HSE06+BSE run on Ba2AlNbO6 in Fm-3m, #225 finished: exciton binding energy (lowest direct state) = 0.785 eV, n(589 nm) with excitonic effects = 2.264
LDA run on Pb2Sn2HgSe5 in Cm, #8 (remark: doubtful: it includes the strain energy of another functional's geometry) finished: formation energy from the elements = -0.38 eV atom⁻¹
optB88-vdW run on Ru3LiSi2 in P4/mmm, #123 finished: density of states N(E) averaged over approximately E_F ± 0.2 eV = 0.716 states/eV per atom
LDA run on FeGeO3 in Pmma, #51 finished: density of states N(E) averaged over approximately E_F ± 0.2 eV = 0.752 states/eV per atom, degree of spin polarisation around E_F = -87.91 %, maximum atom-resolved spin moment = 3.549 μB